Simulation summary

## Fe5Co4Ge in C2/m, (510) surface
DFT (r2SCAN) results
surface energy: 2.40 J/m²

## Al2Hf5N3 in R-3m, (01-12) surface
DFT (r2SCAN) results
surface energy: 1.77 J/m²

## HfNbGe in I4/mmm, No. 139, (001)-oriented surface
DFT (r2SCAN) results
surface energy: 1.89 J/m²

## Sc2Ti4O9 in P-3c1, No. 165, (11-22)-oriented surface
DFT (r2SCAN) results
surface energy: 1.37 J/m²

## AgAl3As2Se2 in P-4m2, No. 115, (001)-oriented surface
DFT (r2SCAN) results
remark: may be polar
surface energy: 0.99 J/m²

## Co3Sn5Ge in C2/m, (110) surface
DFT (r2SCAN) results
surface energy: 0.92 J/m²

## ScNb2Al4 in I4/mmm, No. 139, (110)-oriented surface
DFT (r2SCAN) results
surface energy: 1.89 J/m²

## CaLu7Bi8O32 in P1, No. 1, (-311)-oriented surface
DFT (r2SCAN) results
remark: may be polar
surface energy: 0.93 J/m²

## B4PF9 in Pnma, No. 62, (111)-oriented surface
DFT (r2SCAN) results
surface energy: 0.05 J/m²

## Ca2Ga2GeO7 in P21, (10-1) surface
r²SCAN+rVV10 results
surface energy: 1.19 J/m²

## MnCoGa in I4mm, No. 107, (105)-oriented surface
DFT (r2SCAN) results
surface energy: 1.77 J/m²

## NbIr2 in I4_1/amd, No. 141, (112)-oriented surface
DFT (r2SCAN) results
surface energy: 2.80 J/m²

## MgCdSn2As4 in I-4, (100) surface
DFT (r2SCAN) results
surface energy: 0.66 J/m²

## Pb15Tm8GeSb8O48 in P1, (011) surface
DFT (r2SCAN) results
surface energy: 0.83 J/m²

## Sc4NiGe8 in Pmm2, No. 25, (112)-oriented surface, non-spin-polarized
DFT (r2SCAN) results
surface energy: 1.08 J/m²

## Ta4BTe8 in Pbam, No. 55, (110)-oriented surface
r²SCAN+rVV10 results
surface energy: 0.37 J/m²